Compound	Space group	Method	Magnetic moment [Bohr magnetons per atom]
orthorhombic Pb2ScF7	No. 71	r²SCAN	0.0
tetragonal Pt2CuGa	No. 123	r²SCAN	0.0